First-principles data

[transition-state theory on RPBE with PBEsol's prefactor] single Cr adatom at a square-microfacet (A-type) step on the Pt(111) surface (remark: the same calculation in r2SCAN+rVV10 missed its lab check on barriers): interlayer mass-transport rate per path, hopping mechanism, downward, at 25 °C = 900000 s⁻¹, interlayer mass-transport rate per path, hopping mechanism, downward, at 100 °C = 1.8e+07 s⁻¹, interlayer mass-transport rate per path, hopping mechanism, downward, at 250 °C = 5.4e+08 s⁻¹, interlayer mass-transport rate per path, hopping mechanism, downward, at 400 °C = 3.6e+09 s⁻¹
[transition-state theory on PBEsol with r²SCAN+rVV10's prefactor] single Pd adatom at a square-microfacet (A-type) step on the Re(0001) surface (remark: the same calculation in r2SCAN+rVV10 missed its lab check on barriers): interlayer mass-transport rate per path, hopping mechanism, downward, at 25 °C = 420 s⁻¹, interlayer mass-transport rate per path, hopping mechanism, downward, at 100 °C = 39000 s⁻¹, interlayer mass-transport rate per path, hopping mechanism, downward, at 250 °C = 6.7e+06 s⁻¹, interlayer mass-transport rate per path, hopping mechanism, downward, at 400 °C = 1.2e+08 s⁻¹